DFT results

r2SCAN predicts that silicon dangling bond with two N neighbors and one O neighbor, near the interface between Si(001) and Si2N2O (3.4 Å into the amorphous Si2N2O from interface 2, total charge 0, reaction: Si• + HF → Si-F + H) (remark: one path at one site in one model; the released atom ends up bonded, not free; an end point may not be fully relaxed; not checked against measurements) has an energy of the final state relative to the neutral dangling bond alone and HF in the gas of -1.04 eV.